Ta2VN3 [Cm] was studied in PET-OMAD-S (machine-learned potential) (remark: without LO-TO splitting), where its highest Γ-point phonon frequency equals 655 1/cm.
Within r2SCAN, VCu [Pm-3m] (remark: without LO-TO splitting) is found to have a highest Γ-point phonon frequency of 201 1/cm.
Within MACE-MPA-0 (machine-learned potential), TiTa2NbC2 [Pm] (remark: without LO-TO splitting) is found to have a highest Γ-point phonon frequency of 613 1/cm.
Within PBEsol, BaLaGa4 [P6/mmm] (remark: without LO-TO splitting) is found to have a highest Γ-point phonon frequency of 227 1/cm.